MgZn5O6 (C2/m), (100) surface, 19.1 Å film; r2SCAN+D4; calculated E_g^dir 1.692 eV
zirconium tetrafluoride (ZrF4) (Ccce, orthorhombic), 2D sheet, 3 layers; AM05; calculated E_g^dir 5.526 eV
Na2LiPSe4 (100) (I-4, tetragonal), 10.7 Å film; AM05; calculated E_g^dir 1.852 eV
scandium(III) telluride (Sc2Te3) (Fddd, orthorhombic), (001)-oriented surface, 12.2 Å film; DFT (LDA); calculated E_g^dir 0.621 eV
RbMgSb (100) (P4/nmm, tetragonal), 21.8 Å film; HSEsol+SOC; calculated E_g^dir 1.408 eV
SrOs2O6 (10-11) (P-31m, trigonal), 10.2 Å film; DFT-HSE06; calculated E_g^dir 0.258 eV
barium zinc oxysulfide (BaZnOS) (Pca21, orthorhombic), (110)-oriented surface, 10.2 Å film; GAM; calculated E_g^dir 2.171 eV
LiLuTe2 (P-3m1), (11-20) surface, 4.2 Å film; HSEsol; calculated E_g^dir 2.510 eV